Calculated properties

Calculations on Co on La's site in hexagonal La2O3 (P-3m1) (charge +2, spin 3, about Cs symmetry, nucleus: La with 7 O at 2.32 to 2.77 Å, 3.39 Å from the atom with the most spin) with r2SCAN on HSE06 geometries (remark: a lower, rearranged state exists) yield a spin-up minus spin-down electron count in the atom's Voronoi cell of 0.001 electrons.
With DFT-HSE06, we obtain for P21/c ZrO$_{2}$ with 3.12% of the cations replaced by Ca and 3.12% by W (stress-free, one quasi-random Zr30CaWO64 cell) (remark: not checked against measurements) a theoretical bandgap (counting any defect levels) of 3.90 eV.
With DFT-PBEsol, we obtain for Be-Ti co-doped wurtzite AlN with 12.5% Be and 12.5% Ti on the cation sites (stress-free, one quasi-random Al36Be6Ti6N48 cell, uniform polarization reversal through the layered hexagonal structure) (remark: the same calculation in r2SCAN+rVV10 missed its lab check; real films switch at far lower fields) an intrinsic coercive field from max. dE/dP along the path, forward switching of 15.2 MV/cm and an intrinsic coercive field from max. dE/dP along the path, backward switching of 15.8 MV/cm.
Calculations on the reaction Al(CH3CH(CH2)CH3)3* → Al(CH3CH(CH2)CH3)2* + CH3CH(CH2)CH3* on Al/Ni-terminated NiAl(110) precovered with 1.8 dmap per nm² (1.64 nm² cell, dmap: 1-dimethylamino-2-propoxide) with RPBE//rev-vdW-DF2 (remark: the layer rearranges into a higher form than its reference, and a lower one may exist; the search may have missed a lower arrangement of the layer; any barrier to entering the layer is left out) yield a transition-state energy referenced to the vapour-phase reactant of 2.85 eV.
Calculations on B on Ge's site next to a vacancy of Si in zinc-blende SiGe (F-43m) (an ordered alloy, charge -1, C3v symmetry) with DFT-r2SCAN (remark: the ground state's spin is unsure; another spin is lower in r2SCAN) yield a mean B–Si distance over 3 neighbors of the defect B atom in a 64-site cell with one k-point of 2.037 Å and a total spin moment m$_{spin}$ of 2 μ_B.
Calculations on hafnium-site aluminum neighboring zirconium-site aluminum in ordered Hf$_{0.5}$Zr$_{0.5}$O$_{2}$ (Pc) (polar orthorhombic phase, Hf and Zr in alternate (001) planes, charge -1, spin 1/2, about C1 symmetry, nucleus: Zr with 7 O at 2.01 to 2.40 Å, 2.4 Å from the atom with the most spin) with DD-PBE0 on HSE06 geometries (remark: this charge is never the stable one) yield a quadrupolar coupling constant of ⁹¹Zr of -51.3 MHz and a spin-up minus spin-down electron count in the atom's Voronoi cell of -0.007 electrons.
Calculations on an extra Ir atom in organosilicate glass (SiCOH) with one methyl group to three Si (charge 0, mean over cells' lowest sites) with DD-PBE0 on r2SCAN geometries (remark: not checked against measurements; the glass is a bond-switching model) yield a solution energy relative to a free Ir atom of -2.02 eV.
With LAK on r2SCAN geometries, we obtain for As-site-doped BAs (F-43m) with 5.7×10²⁰ Te atoms per cm³ (1.56% of that sublattice) (periodic array of neutral dopants, at the undoped r2SCAN lattice, no spin-orbit coupling) (remark: not checked against measurements) a free electrons per dopant of 1.
With r2SCAN+rVV10, we obtain for the band of the symmetric Ru-F stretch of F bonded to three Ru (2 modes per cell) at the reacting site before the step WF4* → WF3* + F* (earlier: WF6 dissociates at its bond to F, then the fragment gives F to the face) on bare Ru(0001) (1.0 nm² cell) an avg. bond length (stretching bonds) of 2.251 Å and an axial component of the bond's Cartesian interatomic force constant of 2.1 eV/Å².
Calculations on As on N's site next to Ge on Ga's site in wurtzite GaN (P63mc) (charge +1, atom: N with 1 Ge at 1.88 Å and 3 Ga at 1.96 to 2.00 Å, 1.9 Å from the defect) with HSE06 ΔSCF on r2SCAN geometries (remark: such values missed their lab check) yield a N 1s binding energy shift with respect to the pristine bulk of 0.89 eV.
With PBEsol with a finer k-mesh on r2SCAN+rVV10 geometries, we obtain for a short-circuited Mo(110)/HfO$_{2}$(001)/Mo(110) capacitor with a polar Pca2_1 film (8 cation planes thick, bcc Mo strained to fit the film, abrupt single-domain model, polarization counted from cubic fluorite, with 1 O added for each outermost cation at its top interface, at the bottom electrode) (remark: the same calculation in r2SCAN+rVV10 missed its lab check; includes any change in the interface's bonding) a ΔΦ$_{B}$ for electrons (P away from electrode − P toward electrode) of -0.47 eV.
Calculations on silicon-site yttrium in 4H-SiC (P6$_{3}$mc) (on the quasi-cubic site of Si, net spin 1 μB at charge 0 and 0 μB at charge -1) with DFT-r2SCAN (remark: this method missed its lab check) yield an acceptor ionization energy (0/1-) of 0.52 eV and a trap depth E$_{c}$ − E$_{t}$ (0/1-) of 2.09 eV.
Calculations on a metal with a share of the trapped electrons at an O vacancy holding one H (charge -1; with two electrons trapped on metals) in amorphous In-Ga-Zn oxide (In:Ga:Zn = 2:1:1) with HSE06 ΔSCF on r2SCAN geometries (remark: not checked against measurements; a learned potential made the glass; without the cell's charged background, about 0.2 eV higher per unit of positive charge; most sites may ionize in a larger cell; some sites aren't minima in HSE06; some sites include a lasting rearrangement of the glass; most sites are probably less stable than at charge +1) yield a Zn 2p core-level shift (CLS) averaged over 5 Zn sites and referenced to the mean Zn binding energy in the defect-free film of 0.15 eV, a Zn 2p CLS (min. of 5 Zn sites, site BE minus average Zn BE in the defect-free film) of -0.35 eV and a XPS binding-energy shift of Zn 2p from the zinc average in the defect-free film (highest value among 5 sites where the probed atom is Zn) of 0.40 eV.
Calculations on an O atom (bonded to 4 In; 2.62 Å from the defect) at an O vacancy holding one H (charge +1; as H on metal; the missing O was bonded to 2 In and 2 Zn; nearest metals Zn at 1.5 Å, In at 2.2 Å, In at 2.3 Å, Zn at 2.3 Å and Zn at 3.4 Å) in amorphous In-Ga-Zn oxide (In:Ga:Zn = 3:1:1) with HSE06 on r2SCAN geometries (remark: such values missed their lab check; a learned potential made the glass; the sign means little, as η is near 1) yield a nuclear quadrupole coupling constant C_Q of ¹⁷O of 1.73 MHz.
Calculations on an H atom (of a hydroxyl; nearest O at 0.970 and 1.99 Å; its O has Zn at 1.96 Å (which has 4 O), Zn at 2.13 Å (5 O)) at interstitial H (charge -1; as a hydroxyl; nearest metals Zn at 2.3 Å, Zn at 2.4 Å, Ga at 2.5 Å, Ga at 2.6 Å and Zn at 2.7 Å) in amorphous oxide with a metal composition of In:Ga:Zn = 2:3:1 with HSE06 on r2SCAN geometries (remark: such values missed their lab check, which had only other elements; a learned potential made the glass; metals trap two of the electrons, and in HSE06 such forms are almost never as stable as charge +1) yield a ²H quadrupole coupling constant C_Q of 0.285 MHz and an EFG tensor asymmetry of 0.05.
Calculations on gaseous GaMe3(OH2) (name: aquatrimethylgallium) with G0W0@ωB97X-D3(BJ)//ωB97X-D3(BJ) (remark: not checked against measurements) yield an electron binding energy of occupied level 8, numbered downward from the highest with degenerate levels taken together of 21.2 eV, an electron binding energy of occupied level 9, numbered downward from the highest with degenerate levels taken together of 21.7 eV, an electron binding energy of occupied level 10, numbered downward from the highest with degenerate levels taken together of 24.7 eV and an electron binding energy of occupied level 11, numbered downward from the highest with degenerate levels taken together of 33.7 eV.
With PBEsol on r2SCAN+rVV10 geometries, we obtain for BaZrO$_{3}$ perovskite (1 Y replacing Zr, 1 H interstitial, 8-f.u. cell) (lowest arrangement found, stress-free, space group P1, pseudocubic axes a ≤ b ≤ c) (remark: not checked against measurements) an a-axis Born effective charge averaged over the Ba atoms of 2.70 e, a mean Born charge of barium in the b direction of 2.72 e, a Born effective charge along c averaged over all Ba ions of 2.78 e, an a-axis Born effective charge averaged over the Zr atoms of 5.97 e, a mean Born charge of zirconium in the b direction of 5.82 e and a Born effective charge along c averaged over all Zr ions of 5.98 e.
With HSE06 on r2SCAN+rVV10 geometries, we obtain for rock-salt-structured MgO with Mg-site Zn substitution (1 in 16 f.u.) (stress-free, space group Im-3m) (remark: not checked against measurements) a theoretical bandgap of 6.27 eV.
Calculations on InAs (F-43m) with 6.25% of the As atoms replaced by Sn (1.1×10²¹ cm⁻³) (periodic array of neutral dopants, at the undoped r2SCAN+rVV10 lattice, no spin-orbit coupling) with TASK on r2SCAN geometries (remark: not checked against measurements) yield a cell volume times rms matrix element of the dopant potential between valence states separated by 0.73 Å⁻¹ and lying 0.26 eV from the band edge of 210 eV Å³.
With LAK ΔSCF on r2SCAN geometries, we obtain for a Ga atom (with a share of the trapped electrons; neighbours O at 1.90, 1.92 and 1.98 Å; nearest metal In at 2.69 Å; 2.34 Å from the defect) at interstitial H (charge -1; as a hydroxyl; nearest metals Ga at 2.3 Å, In at 2.5 Å, Ga at 2.5 Å, In at 2.6 Å and In at 2.9 Å) in amorphous oxide with a metal composition of In:Ga:Zn = 3:2:1 (remark: not checked against measurements; a learned potential made the glass; metals trap two of the electrons, and in HSE06 such forms are almost never as stable as charge +1; includes a lasting rearrangement of the glass; without the cell's charged background, about 0.2 eV higher per unit of positive charge) a core-electron binding energy shift ΔCEBE of Ga 2p from the Ga mean in the defect-free film of -0.43 eV.
Calculations on an ordered monolayer of the phosphonic acid C12H27O3P (R-PO(OH)2 → RPO3H* + H*, R = dodecyl, H* on a surface anion) on pristine m-ZrO$_{2}$(001) (3.73 molecules per nm², 1 per cell) with optB88-vdW on rev-vdW-DF2 geometries (remark: this kind of calculation missed its lab check; such changes were mostly too negative; the surface may rebuild to a lower form; includes a rearrangement of the surface) yield a ΔΦ (vacuum level shift, no band bending) of -1.28 eV.
Calculations on V-doped 3C-SiC (F-43m) with 3.12% of the C sites substituted (1.5×10²¹ cm⁻³) (periodic array of neutral dopants, at the undoped r2SCAN lattice, site symmetry 3m, no spin-orbit coupling) with DFT-r2SCAN (remark: not checked against measurements; its carriers are neither clearly free nor bound; the valence band edge is ill-defined) yield a mean energy of the majority-spin V d level in the conduction band above the valence band edge of 3.93 eV, a bottom edge of the V d level (majority spin) in the CB relative to the VBM of 3.24 eV, an upper edge of the majority-spin V d band in the conduction band, above the VBM of 4.45 eV, a percent occupancy of the majority-spin V d resonant level in the conduction band of 0.0 % and a V contribution to the V d level in the conduction band, majority-spin channel of 32 %.
Calculations on a Zn atom (neighbours O at 1.91, 2.03 and 2.05 Å; H at 1.67 Å; nearest metal Zn at 2.84 Å; 1.67 Å from the defect) at interstitial H (charge -1; as H on metal; nearest metals Zn at 1.7 Å, In at 2.1 Å, In at 3.0 Å, Zn at 3.3 Å and In at 3.9 Å) in amorphous In-Zn oxide (In:Zn = 2:1) with DFT-r2SCAN (remark: not checked against measurements; a learned potential made the glass; usually not the lowest form at this charge; without the cell's charged background, about 0.2 eV higher per unit of positive charge; with the core hole its sign may differ) yield an initial-state Zn 1s core-level binding energy shift relative to the Zn average in the defect-free film of 0.36 eV and an initial-state Zn 1s core-level binding energy shift relative to the same atom in the defect-free structure of -0.05 eV.
With DFT-r2SCAN, we obtain for polar orthorhombic (Pca21) Hf0.5Zr0.5O2 with Ga on 12.5% of the cation sites and compensating vacancies on 3.12% of the O sites ((001) film at -2% biaxial strain, one quasi-random Hf14Zr14Ga4O62 cell, uniform polarization reversal through the tetragonal structure) (remark: not checked against measurements; the tetragonal structure is distorted) a ΔE$_{sw}$ (switching barrier) of 99.7 meV per formula unit, an energy of the switched state relative to the initial state, with the dopant sites unchanged of 74.1 meV per formula unit and a spontaneous polarisation along c, taken as half the switched charge of 44.2 μC/cm².
Calculations on anion-doped polar o-ZrO$_{2}$ with 3.12% of the anion sites occupied by N and 1.56% of the O sites vacant as charge compensation ((001) film at -2% biaxial strain, Zr32O61N2 cell, uniform polarization reversal with the polar and spacer layers swapping roles) with DFT (LDA) (remark: the same calculation in r2SCAN+rVV10 missed its lab check; real films switch at far lower fields) yield an intrinsic coercive field from max. dE/dP along the path, forward switching of 13.0 MV/cm and an intrinsic coercive field from max. dE/dP along the path, backward switching of 8.8 MV/cm.
Calculations on magnesium-site niobium in MgO (Fm$\bar{3}$m) (charge +1, spin 1, about D4h symmetry, nucleus: O with 6 Mg at 2.07 to 2.11 Å, 4.71 Å from the atom with the most spin, mean of 8 alike) with DD-PBE0 on HSE06 geometries yield an isotropic ¹⁷O HFCC of -0.30 MHz, a ¹⁷O anisotropic HFCC A$_{aniso}$ (A∥ = A$_{iso}$ + 2A_aniso) of -0.14 MHz, a ¹⁷O C$_{Q}$ of 0.13 MHz and a spin-up minus spin-down electron count in the atom's Voronoi cell of 0.001 electrons.
With DFT-HSE06, we obtain for a C vacancy near the interface of nitrided SiO2 on the polar faces of 4H-SiC (3.2 Å into the 4H-SiC from interface 2, the C face, (000-1), of 4H-SiC against nitrided SiO2, at a site bonded to 4 Si) (remark: one site in one model; includes a wider rearrangement of the stack; the carrier is trapped on other atoms nearby; involves a charge that breaks a bond of the interface's own; this method missed its lab check) a (0/-1) charge transition level above the a-SiO$_{2}$ VBM of 4.79 eV and an E$_{c}$ − E(0/-1), amorphous SiO$_{2}$ of 2.69 eV.
With r2SCAN (VASP), we obtain for Cu on Al's site at the coherent twin boundary on (111) in Al3Sc (Pm-3m) (a mirror twin) a defect relaxation volume away from the fault, in the bulk-like region of -3.8 Å³.
With DFT-PBEsol, we obtain for a single Ti adatom at an A step (with a square microfacet) of Au(111) (remark: the same calculation in r2SCAN+rVV10 missed its lab check on barriers; the adatom is metastable, as it's lower once it enters or rearranges the surface; it may sink or react before it hops) a terrace migration energy for hopping, upper terrace of 0.066 eV, a barrier to adatom hopping along the ascending step edge, on the lower terrace side of 0.629 eV, a barrier for adatom descent by rolling over the step edge, from the upper-edge site of 0.697 eV and an additional step-edge barrier for hopping down, taken as descent saddle energy minus terrace saddle energy of 0.631 eV.
Calculations on the bound B–vacancy pair, with the vacancy on the N site, in Ta$_{2}$N (P$\bar{3}$1m) (the lowest of the inequivalent N sites, B next to 6 Ta) with DFT-r2SCAN yield a closest B-Ta contact of 2.19 Å and a B–vacancy distance (vacancy on the nearest ideal N site) of 0.00 Å.
With DFT-r2SCAN, we obtain for an In atom (bonded to 6 O; 2.98 Å from the defect) at interstitial H (charge +1; as a hydroxyl; nearest metals In at 2.5 Å, In at 2.5 Å, In at 2.8 Å, In at 3.0 Å and In at 3.3 Å) in amorphous oxide with a metal composition of In:Ga:Zn = 4:1:1 (remark: not checked against measurements; a learned potential made the glass; without the cell's charged background, about 0.2 eV higher per unit of positive charge; with the core hole its sign may differ) an initial-state In 1s core-level binding energy shift relative to the In average in the defect-free film of -0.65 eV and an initial-state In 1s core-level binding energy shift relative to the same atom in the defect-free structure of 0.00 eV.
Calculations on molybdenum-site lithium in 3R-MoS$_{2}$ (R3m) (with the pure elements as reservoirs) with r2SCAN+rVV10 with HSE06 band edges (remark: not checked against measurements) yield a ΔH$_{f}$ (E$_{F}$ = E$_{VBM}$ + E$_{g}$/2) of 4.15 eV and a stable charge state q at midgap E$_{F}$ of -1 e.